- SiOCH model surface of methylated a-SiO₂ (2.8 Si-CH₃/nm², 1.4 OH/nm²), reaction C-H* + RuO4 → C-(RuO4·H)* at a full inhibitor layer of 1,3-dimethylimidazol-2-ylidene (bound by IMe + H* → C5H9N2*; 0.7 per nm²), 1.45 nm² cell, gas at 10 Pa: transition-state theory on rev-vdW-DF2//r2SCAN+rVV10 (remark: not checked against measurements; an unconfirmed saddle; one patch of a glass that a learned potential made; the product can fall back, so it assumes a further step that takes 1 s; the slab may have a lower form; with estimated vibrations) log10(net TOF / s⁻¹) at 150 °C, without competing reactions -8.7, log10(net TOF / s⁻¹) at 250 °C, without competing reactions -7.5, log10(net TOF / s⁻¹) at 350 °C, without competing reactions -8.2